Computed values

CH3Cl (Cmc21)
functional: rVV10
remark: doubtful
hole mass (harmonic mean over directions): 2.278 m_e

SnPt2S3Se3 (P3m1), -2.4% biaxial strain parallel to (0001)
functional: r²SCAN+D3(BJ)
remark: doubtful: two programs disagree under rVV10
hole mass (harmonic mean over directions): 0.601 m_e

monoclinic aluminium niobate (C2/m), [010] axis strained uniaxially by +1.5%
functional: HSE06 hybrid DFT
remark: doubtful
hole mass (harmonic mean over directions): 2.935 m_e

Mg2HgC3N6 (C2/m)
functional: mTASK
hole mass (harmonic mean over directions): 0.868 m_e

YTiNO2 (I212121)
functional: MS2
hole mass (harmonic mean over directions): 0.902 m_e

C16H11BrO (P21/c), under 1.5 GPa
functional: DFT-LDA
hole mass (harmonic mean over directions): 3.371 m_e

ordered SnS1.5Se0.5 (P3m1), under biaxial strain of +3% in the (0001) plane, other dimensions fixed
functional: r²SCAN+D3(BJ)
remark: doubtful
hole mass (harmonic mean over directions): 0.585 m_e

Ca3MgO12 (C2)
functional: r2SCAN meta-GGA
hole mass (harmonic mean over directions): 2.382 m_e
median energy of the optical transitions: 10.59 eV

ullmannite-type IrBiS
functional: TASK
hole mass (harmonic mean over directions): 0.397 m_e

C16H12N2O8PtS4 (P-1), under 4 GPa
functional: r²SCAN+rVV10
remark: doubtful
hole mass (harmonic mean over directions): 8.472 m_e

ordered In0.625Ga0.375S (Pm)
functional: SCAN
hole mass (harmonic mean over directions): 0.649 m_e

CaPb3Ge2O8 (C2), [010] axis strained uniaxially by -0.5%
functional: r²SCAN+SOC
remark: doubtful
hole mass (harmonic mean over directions): 1.927 m_e